{"formula": "heavily C-doped GaAlAs₂ (P-4m2) with 1.56% substitution on the As sublattice (3.4×10²⁰ cm⁻³)", "case": "atomically ordered alloy, neutral dopants on a regular lattice, r2SCAN cell of the dopant-free crystal, SOC off", "xc": "LAK on r²SCAN geometries", "remark": "not checked against measurements", "doped-to-undoped band velocity ratio at the Fermi surface, corrected for supercell band folding": 0.98, "band-unfolding weight on the Fermi surface [%]": 98, "C contribution to the band at the Fermi level [%]": 0.9, "projection of the pristine host band onto the atom the dopant replaces, at the Fermi surface [%]": 1.2}
{"formula": "InP (F-43m) with Ca on 1.56% of the In sites (3.1×10²⁰ cm⁻³)", "case": "periodic array of neutral dopants, at the undoped r2SCAN+rVV10 lattice, no spin-orbit coupling", "xc": "LAK on r²SCAN geometries", "remark": "not checked against measurements", "doped-to-undoped band velocity ratio at the Fermi surface, corrected for supercell band folding": 0.84, "band-unfolding weight on the Fermi surface [%]": 87, "Ca contribution to the band at the Fermi level [%]": 1.7, "projection of the pristine host band onto the atom the dopant replaces, at the Fermi surface [%]": 0.4}
{"formula": "Be-substituted 4H-SiC (P63mc, 2.78% of C atoms replaced, dopant density 1.3×10²¹ cm⁻³)", "case": "periodically repeated neutral dopants, k site coordinated by 4 Si, r2SCAN lattice constants of the pristine host, site symmetry 3m, no SOC", "xc": "TASK on r²SCAN geometries", "remark": "not checked against measurements; another form is close in energy, and other methods may prefer it", "band velocity relative to the undoped band's, corrected for the dopant array's band folding, valence band, at the level one hole per dopant would reach": 0.96, "percentage of spectral weight left in the unfolded valence band at the level reached if each dopant contributed one hole [%]": 72, "Be site projection of the valence band at the Fermi level of one hole per dopant [%]": 0.6, "pre-doping valence-band weight on the substituted host atom at the energy reached by one hole per dopant [%]": 2.0}
{"formula": "AlSb (F-43m) with Be on 3.12% of the Al sites (5.4×10²⁰ cm⁻³)", "case": "periodic array of neutral dopants, at the undoped r2SCAN+rVV10 lattice, no spin-orbit coupling", "xc": "LAK on r²SCAN geometries", "remark": "not checked against measurements", "doped-to-undoped band velocity ratio at the Fermi surface, corrected for supercell band folding": 1, "band-unfolding weight on the Fermi surface [%]": 98, "Be contribution to the band at the Fermi level [%]": 0.9, "projection of the pristine host band onto the atom the dopant replaces, at the Fermi surface [%]": 0.5}
{"formula": "Be-substituted GaP (F-43m, Ga-site dopant fraction 6.25%, dopant concentration 1.5×10²¹ cm⁻³)", "case": "periodically repeated neutral dopants, lattice constants fixed at the undoped r2SCAN values, no SOC", "xc": "HSE06 on r²SCAN geometries", "remark": "not checked against measurements", "doped-to-undoped band velocity ratio at the Fermi surface, corrected for supercell band folding": 0.99, "band-unfolding weight on the Fermi surface [%]": 98, "Be contribution to the band at the Fermi level [%]": 1.5, "projection of the pristine host band onto the atom the dopant replaces, at the Fermi surface [%]": 1.8}
{"formula": "Si-doped 2H-MoTe₂ (P63/mmc) with 2.08% of Te sites substituted (5.4×10²⁰ cm⁻³)", "case": "bulk layered host at its undoped r2SCAN+rVV10 lattice constants, regularly spaced neutral dopants, without spin-orbit effects", "xc": "HSE06 on r²SCAN+rVV10 geometries", "remark": "not checked against measurements", "band velocity relative to the undoped band's, corrected for the dopant array's band folding, valence band, at the level one hole per dopant would reach": 0.77, "percentage of spectral weight left in the unfolded valence band at the level reached if each dopant contributed one hole [%]": 79, "Si site projection of the valence band at the Fermi level of one hole per dopant [%]": 0.4, "pre-doping valence-band weight on the substituted host atom at the energy reached by one hole per dopant [%]": 0.6}
{"formula": "AlP (F-43m) with Si on 1.56% of the Al sites (3.8×10²⁰ cm⁻³)", "case": "periodic array of neutral dopants, at the undoped r2SCAN lattice, no spin-orbit coupling", "xc": "r2SCAN", "remark": "not checked against measurements", "doped-to-undoped band velocity ratio at the Fermi surface, corrected for supercell band folding": 0.97, "band-unfolding weight on the Fermi surface [%]": 95, "Si contribution to the band at the Fermi level [%]": 3.9, "projection of the pristine host band onto the atom the dopant replaces, at the Fermi surface [%]": 0.8}
{"formula": "Be-substituted AlAs (F-43m, Al-site dopant fraction 6.25%, dopant concentration 1.4×10²¹ cm⁻³)", "case": "periodically repeated neutral dopants, lattice constants fixed at the undoped r2SCAN values, no SOC", "xc": "TASK on r²SCAN geometries", "remark": "not checked against measurements", "doped-to-undoped band velocity ratio at the Fermi surface, corrected for supercell band folding": 1.01, "band-unfolding weight on the Fermi surface [%]": 92, "Be contribution to the band at the Fermi level [%]": 2.0, "projection of the pristine host band onto the atom the dopant replaces, at the Fermi surface [%]": 1.0}
{"formula": "heavily aluminum-doped GaN (P63mc, 6.25% of the gallium replaced, 2.7×10²¹ dopant atoms/cm³)", "case": "periodically repeated neutral dopants, lattice constants fixed at the undoped r2SCAN values, no SOC", "xc": "HSE06 on r²SCAN geometries", "remark": "not checked against measurements", "doped-to-undoped conduction band velocity ratio at the filling level for one electron per dopant, corrected for supercell band folding": 1, "spectral weight retained by the unfolded CB at the energy that one electron per dopant would fill it to [%]": 99, "Al character of the conduction band at the Fermi level corresponding to one electron per dopant [%]": 0.8, "pre-doping CB weight on the replaced atom at EF for 1 e⁻ per dopant [%]": 2.1}
{"formula": "cubic BN (F-43m) doped with Cd on 1.56% of the B sites (1.3×10²¹ cm⁻³)", "case": "periodically repeated neutral dopants, lattice constants fixed at the undoped r2SCAN values, no SOC", "xc": "LAK on r²SCAN geometries", "remark": "not checked against measurements", "band velocity relative to the undoped band's, corrected for the dopant array's band folding, valence band, at the level one hole per dopant would reach": 0.87, "percentage of spectral weight left in the unfolded valence band at the level reached if each dopant contributed one hole [%]": 77, "Cd site projection of the valence band at the Fermi level of one hole per dopant [%]": 2.0, "pre-doping valence-band weight on the substituted host atom at the energy reached by one hole per dopant [%]": 0.3}
{"formula": "BP (F-43m) with Si replacing 1.56% of the B atoms (6.7×10²⁰ cm⁻³)", "case": "periodically repeated neutral dopants, lattice constants fixed at the undoped r2SCAN values, no SOC", "xc": "r2SCAN", "remark": "not checked against measurements", "doped-to-undoped band velocity ratio at the Fermi surface, corrected for supercell band folding": 0.99, "band-unfolding weight on the Fermi surface [%]": 97, "Si contribution to the band at the Fermi level [%]": 2.3, "projection of the pristine host band onto the atom the dopant replaces, at the Fermi surface [%]": 0.6}
{"formula": "InSb (F-43m) with N on 1.56% of the Sb sites (2.3×10²⁰ cm⁻³)", "case": "periodic array of neutral dopants, at the undoped r2SCAN+rVV10 lattice, no spin-orbit coupling", "xc": "LAK on r²SCAN geometries", "remark": "not checked against measurements; the doped cell is a semimetal", "doped-to-undoped conduction band velocity ratio at the filling level for one electron per dopant, corrected for supercell band folding": 0.96, "spectral weight retained by the unfolded CB at the energy that one electron per dopant would fill it to [%]": 87, "N character of the conduction band at the Fermi level corresponding to one electron per dopant [%]": 0.6, "pre-doping CB weight on the replaced atom at EF for 1 e⁻ per dopant [%]": 0.8}
{"formula": "silicon-doped GaAlAs₂ (P-4m2) with [Si_As] = 1.4×10²¹ cm⁻³ (6.25% of that sublattice)", "case": "atomically ordered alloy, neutral dopants on a regular lattice, r2SCAN cell of the dopant-free crystal, SOC off", "xc": "r2SCAN", "remark": "not checked against measurements", "doped-to-undoped band velocity ratio at the Fermi surface, corrected for supercell band folding": 1.02, "band-unfolding weight on the Fermi surface [%]": 72, "Si contribution to the band at the Fermi level [%]": 12, "projection of the pristine host band onto the atom the dopant replaces, at the Fermi surface [%]": 4.8}
{"formula": "rutile GeO₂ (P42/mnm) containing 1.5×10²¹ cm⁻³ substitutional Ta on Ge sites (4.17% site fraction)", "case": "periodically repeated neutral dopants, lattice constants fixed at the undoped r2SCAN values, no SOC", "xc": "TASK on r²SCAN geometries", "remark": "not checked against measurements", "doped-to-undoped conduction band velocity ratio at the filling level for one electron per dopant, corrected for supercell band folding": 0.94, "spectral weight retained by the unfolded CB at the energy that one electron per dopant would fill it to [%]": 94, "Ta character of the conduction band at the Fermi level corresponding to one electron per dopant [%]": 1.0, "pre-doping CB weight on the replaced atom at EF for 1 e⁻ per dopant [%]": 2.4}
{"formula": "As-substituted InP (F-43m, P-site dopant fraction 6.25%, dopant concentration 1.2×10²¹ cm⁻³)", "case": "periodically repeated neutral impurity, at the pure host's r2SCAN+rVV10 lattice constants, SOC not included", "xc": "r2SCAN", "remark": "not checked against measurements", "doped-to-undoped conduction band velocity ratio at the filling level for one electron per dopant, corrected for supercell band folding": 1.01, "spectral weight retained by the unfolded CB at the energy that one electron per dopant would fill it to [%]": 99, "As character of the conduction band at the Fermi level corresponding to one electron per dopant [%]": 2.1, "pre-doping CB weight on the replaced atom at EF for 1 e⁻ per dopant [%]": 2.6}
{"formula": "P6_3mc GaN with a substitutional Cl_N concentration of 6.1×10²⁰ cm⁻³ (1.39% of N sites)", "case": "periodically repeated neutral dopants, lattice constants fixed at the undoped r2SCAN values, no SOC", "xc": "r2SCAN", "remark": "not checked against measurements", "doped-to-undoped band velocity ratio at the Fermi surface, corrected for supercell band folding": 0.99, "band-unfolding weight on the Fermi surface [%]": 93, "Cl contribution to the band at the Fermi level [%]": 0.4, "projection of the pristine host band onto the atom the dopant replaces, at the Fermi surface [%]": 0.9}
{"formula": "SiGe (F-43m) with Be replacing 3.12% of the Si atoms (7.3×10²⁰ cm⁻³)", "case": "atomically ordered alloy, neutral dopants on a regular lattice, r2SCAN cell of the dopant-free crystal, SOC off", "xc": "LAK on r²SCAN geometries", "remark": "not checked against measurements", "doped-to-undoped band velocity ratio at the Fermi surface, corrected for supercell band folding": 0.98, "band-unfolding weight on the Fermi surface [%]": 80, "Be contribution to the band at the Fermi level [%]": 5.3, "projection of the pristine host band onto the atom the dopant replaces, at the Fermi surface [%]": 1.3}
{"formula": "InSb (F-43m) with O on 1.56% of the Sb sites (2.3×10²⁰ cm⁻³)", "case": "periodic array of neutral dopants, at the undoped r2SCAN+rVV10 lattice, no spin-orbit coupling", "xc": "TASK on r²SCAN geometries", "remark": "not checked against measurements", "doped-to-undoped conduction band velocity ratio at the filling level for one electron per dopant, corrected for supercell band folding": 0.98, "spectral weight retained by the unfolded CB at the energy that one electron per dopant would fill it to [%]": 91, "O character of the conduction band at the Fermi level corresponding to one electron per dopant [%]": 1.9, "pre-doping CB weight on the replaced atom at EF for 1 e⁻ per dopant [%]": 0.8}
{"formula": "InP (F-43m) with Tl on 3.12% of the In sites (6.1×10²⁰ cm⁻³)", "case": "periodic array of neutral dopants, at the undoped r2SCAN+rVV10 lattice, no spin-orbit coupling", "xc": "HSE06 on r²SCAN geometries", "remark": "not checked against measurements", "doped-to-undoped conduction band velocity ratio at the filling level for one electron per dopant, corrected for supercell band folding": 0.98, "spectral weight retained by the unfolded CB at the energy that one electron per dopant would fill it to [%]": 97, "Tl character of the conduction band at the Fermi level corresponding to one electron per dopant [%]": 5.4, "pre-doping CB weight on the replaced atom at EF for 1 e⁻ per dopant [%]": 1.8}
{"formula": "Ti-doped Ge (Fd-3m, 3.4×10²⁰ cm⁻³, 0.781 at.% substitutional Ti)", "case": "periodic charge-neutral doping, pristine r2SCAN lattice constants, SOC not included, using the L-valley conduction band edge", "xc": "r2SCAN", "remark": "not checked against measurements", "doped-to-undoped conduction band velocity ratio at the filling level for one electron per dopant, corrected for supercell band folding": 0.73, "spectral weight retained by the unfolded CB at the energy that one electron per dopant would fill it to [%]": 87, "Ti character of the conduction band at the Fermi level corresponding to one electron per dopant [%]": 12, "pre-doping CB weight on the replaced atom at EF for 1 e⁻ per dopant [%]": 0.8}
{"formula": "InAlP2 (P-4m2) with Be on 6.25% of the In sites (6.8×10²⁰ cm⁻³)", "case": "ordered alloy, periodic array of neutral dopants, at the undoped r2SCAN lattice, no spin-orbit coupling", "xc": "HSE06 on r²SCAN geometries", "remark": "not checked against measurements", "doped-to-undoped band velocity ratio at the Fermi surface, corrected for supercell band folding": 1.02, "band-unfolding weight on the Fermi surface [%]": 97, "Be contribution to the band at the Fermi level [%]": 0.7, "projection of the pristine host band onto the atom the dopant replaces, at the Fermi surface [%]": 1.1}
{"formula": "heavily Zn-doped InAlP₂ (P-4m2) with 3.12% substitution on the Al sublattice (3.4×10²⁰ cm⁻³)", "case": "atomically ordered alloy, neutral dopants on a regular lattice, r2SCAN cell of the dopant-free crystal, SOC off", "xc": "LAK on r²SCAN geometries", "remark": "not checked against measurements", "doped-to-undoped band velocity ratio at the Fermi surface, corrected for supercell band folding": 0.99, "band-unfolding weight on the Fermi surface [%]": 83, "Zn contribution to the band at the Fermi level [%]": 2.2, "projection of the pristine host band onto the atom the dopant replaces, at the Fermi surface [%]": 0.2}
{"formula": "γ-InSe (R3m) doped with As on 3.12% of the Se sites (5.3×10²⁰ cm⁻³)", "case": "no SOC, bulk layered, periodic neutral dopants at the undoped r2SCAN+rVV10 lattice constants, 3m site beside 3 In, lower half of the layer in z", "xc": "HSE06 on r²SCAN+rVV10 geometries", "remark": "not checked against measurements; another form is close in energy, and other methods may prefer it; the mass is rough, as the band is strongly mixed", "doped-to-undoped band velocity ratio at the Fermi surface, corrected for supercell band folding": 1}